DFT results

Within r²SCAN ΔSCF on r²SCAN+rVV10 geometries, a surface Al atom (bonded to 5 O, and to O of the adsorbate; 2.0 Å below the adsorbate-free surface's top heavy atom) beside intact adsorbed iPrOH on OH-terminated amorphous Al2O3 (7.2 OH nm⁻²) (coverage 0.90 per nm²) (remark: one small patch, and a learned potential made the glass; the surface is metastable, as it has a lower form) is found to have a core-level Al 2p3/2 binding-energy shift (relative to the substrate's own line) of 0.70 eV, an initial-state part of the Al 2p3/2 shift (relative to the substrate's own line) of 0.56 eV and a final-state (screening) part of the Al 2p3/2 shift (relative to the substrate's own line) of 0.14 eV. Within HSE06 ΔSCF on r²SCAN+rVV10 geometries, an Al atom (bonded to 4 Cl; one of 2 alike) of gaseous aluminium trichloride dimer (Al2Cl6) (isolated molecule) (remark: its lab check passed, but lacked some of these elements) is found to have a core-level Al 2p3/2 binding-energy shift (relative to Al bonded to 3 Cl in gaseous AlCl3) of -0.06 eV. An Al atom (bonded to 3 F) of gaseous aluminium trifluoride (AlF3) (isolated molecule) was studied in HSE06 ΔSCF on r²SCAN+rVV10 geometries (remark: its lab check passed, but lacked some of these elements), where its core-level Al 2p3/2 binding-energy shift (relative to Al bonded to 3 Cl in gaseous AlCl3) equals 0.97 eV. A surface Al atom (bonded to 3 N, and to C of the adsorbate; 0.1 Å above the adsorbate-free surface's top heavy atom; one of 2 alike) beside intact adsorbed InMe3 on clean AlN(10-10) (coverage 1.08 per nm²) was studied in PBEsol ΔSCF on r²SCAN+rVV10 geometries (remark: its lab check passed, but had no case like this; partly dissociated, with a bond stretched by over 18%; at best metastable, as a reacted form is lower), where its core-level Al 2p3/2 binding-energy shift (relative to the substrate's own line) equals -0.08 eV.